Simulation summary

Q: What does HSE06 give for rock-salt TiC (space group Fm-3m) (-1% uniaxial strain along [111])?
A: The lowest ω_opt(Γ) (< 0 if imaginary) is 526.2 cm^-1.

Task: estimate the PBEsol result for Mn2RhB2 (space group No. 65).
Answer: enthalpy of formation -0.38 eV/atom

Q: What does WC give for TaAu5 (space group No. 189)?
A: The density of states within about 0.2 eV of the Fermi energy is 0.382 states/eV per atom.

Task: estimate the HSE06 result for LaTaC2 (space group R-3m).
Answer: calculated electronic band gap 0.00 eV